First-principles data

formula  symmetry  system  functional  m$_e$* [m₀]
BeCdSe2  Pmn21  -  DFT-LDA  0.14
FrAgSnCl$_6$  No. 149  -  HSE06 hybrid DFT  0.87
SnS$_2$ (stannic sulfide)  No. 166  atomically thin sheet, 1L  rVV10  0.40
In$_6$Al$_3$GaP$_4$As$_6$  No. 6  -  r2SCAN meta-GGA  0.08